formula & symmetry & system & method & remark & formation energy per atom [eV/atom] \\
\hline
trigonal ZrSeTe & P3m1, trigonal & isolated sheet, layer number N = 1 & optB86b-vdW & doubtful: it includes the strain energy of another functional's geometry & -1.03 \\